Calculated properties

With r²SCAN+rVV10, we obtain for Sn2NbTe6 (space group P2/m) a volume per atom of 31.6 Å³/atom.